Calculated properties

Crystal & Symmetry & System & Theory & Remark & Result \\
\hline
Mo2C & Pbcn & F migration by the interstitial mechanism & r2SCAN+rVV10 on rescaled r2SCAN geometries & not checked against measurements & migration barrier for diffusion in three dimensions (without zero-point energy) 1.95 eV; migration barrier for diffusion in three dimensions (with zero-point energy from r2SCAN) 1.97 eV \\
gaseous MnF2 & - & name: manganese difluoride & binary-encounter-Bethe (BEB) theory on G0W0 levels//ωB97X-D3(BJ) & not checked against measurements & total electron-impact ionization cross section at 100 eV 6.03 Å²; total electron-impact ionization cross section at 200 eV 5.62 Å²; total electron-impact ionization cross section at 500 eV 3.81 Å²; total electron-impact ionization cross section at 1000 eV 2.46 Å² \\
the reaction NH2* → NH* + H* on Ru(10-15) precovered with 8.9 NH per nm² & - & 1.35 nm² cell & harmonic transition-state theory on RPBE//rev-vdW-DF2 & the layer rearranges into a higher form than its reference, and a lower one may exist & log10 of the backward rate constant in s⁻¹ (300 °C, per site at unit coverages) 9.1 \\
free-standing (011) slab of polar orthorhombic (Pca21) HfO$_2$ with 8 cation layers & - & polar axis c, with 3 × (O replaced by NH) on each face per 37 Å² cell & r2SCAN+rVV10 & not checked against measurements; includes the effect of the field from its faces' net charge; it may have no barrier to the lower form; only metastable & energy above the lowest structure found for this film 5 meV per cation \\